According to r2SCAN meta-GGA, KNb24C12O8 (space group P-3m1) has a bulk modulus of 99 GPa.
According to HSE06 hybrid DFT, CoGa2O4 (space group Imma) has a calculated band gap of 2.62 eV. As measured, CoGa2O4 (spinel, Fd-3m) has an optical gap of 3.55 eV (single crystal, pseudo-direct, optical absorption).